Simulation summary

Formula, Symmetry, Method, Remark, Formation energy [eV/atom]
CsNaCl2, R-3m, PBEsol+D3(BJ), doubtful: it includes the strain energy of another functional's geometry, -1.99
LaZnPt₄, Cmmm, GGA-PBE, doubtful: it includes the strain energy of another functional's geometry, -0.82